{"formula": "monoclinic ordered Rb1.5Li0.5CuBr4", "sg": "C2/m, monoclinic", "xc": "r2SCAN+U+rVV10", "magnetic moment [μB/atom]": 0.0}
{"formula": "Sr8Cu2Au", "sg": "C2/m", "xc": "r2SCAN meta-GGA", "states at Fermi level with spin-orbit coupling [per eV per atom]": 0.75}
{"formula": "C14 Os2Y", "sg": "P63/mmc, hexagonal", "xc": "r2SCAN meta-GGA", "interband ε2 (3 eV)": 18, "interband ε2 (5 eV)": 11}
{"formula": "orthorhombic Sn2Rh2Ba", "sg": "Fddd, orthorhombic", "xc": "r2SCAN meta-GGA", "nearest neighbours (Rh–Sn) [Å]": 2.59, "nearest neighbours (Ba–Rh) [Å]": 3.58}